Within G0W0@ωB97X-D3(BJ)//ωB97X-D3(BJ), gaseous In(EtCp)Me2 (name: (ethylcyclopentadienyl)dimethylindium) (remark: not checked against measurements) is found to have an ionization energy of occupied level 20, counted from the highest, degenerate levels grouped of 26.3 eV. gaseous Te(NEtMe)2 (name: bis(ethylmethylamido)tellurium) was studied in G0W0@ωB97X-D3(BJ)//ωB97X-D3(BJ) (remark: not checked against measurements), where its ionization energy of occupied level 20, counted from the highest, degenerate levels grouped equals 21.9 eV, its ionization energy of occupied level 21, counted from the highest, degenerate levels grouped equals 23.8 eV and its ionization energy of occupied level 22, counted from the highest, degenerate levels grouped equals 27.5 eV. Within G0W0@ωB97X-D3(BJ)//ωB97X-D3(BJ), gaseous Mg(NH2)(NEt2) (name: amido(diethylamido)magnesium) (remark: not checked against measurements) is found to have an ionization energy of occupied level 20, counted from the highest, degenerate levels grouped of 26.8 eV.